Bi3SbS3Te3 (space group Pm, #6), -2.4% uniaxial strain parallel to [010]; r2SCAN+D3(BJ); mean atomic volume: 30 Å³/atom